Calculated properties

formula, system, theory, remark, isotropic ²⁹Si hyperfine coupling a [MHz], axial ²⁹Si hyperfine coupling b (A∥ = a + 2b) [MHz]
4H-SiC, "(O_{C} + Al_{Si}) complex, 4H polytype, charge 0, spin 1/2, on the hexagonal site of C and the quasi-cubic site of Si, about C1 symmetry, nucleus: Si with 4 C at 1.87 to 1.89 Å, 2.9 Å from the atom with the most spin, the 2nd highest in isotropic coupling's size of 3 such", r²SCAN on HSE06 geometries, the isotropic part lacks core polarization, -31.0, -2.02